Calculated properties

PBE, from the Fermi surface run on ThB2C (Pmma) finished: average plasma frequency ωp = 3.62 eV
HSE06 run on TlAu3S2 (P-3m1) finished: calculated band gap Eg = 1.2 eV
derived from harmonic phonons (r2SCAN+U, with PBE+U's Born charges) run on LiMnO2 (Pmmn) finished: volumetric specific heat at 298 K from r2SCAN+U harmonic phonons = 3.44 MJ/(m³·K)
isotropic Eliashberg theory in PBEsol run on AcRhH3 (Pm-3m) finished: isotropic Migdal–Eliashberg critical temperature = 2.9 K